DFT results

Crystal & Theory & Mass density [g cm⁻³] & Atom density [atoms/nm³] & Average cation coordination number \\
\hline
amorphous Mg61Si39 oxide & a learned potential & 2.744 & 82.26 & 4.519 \\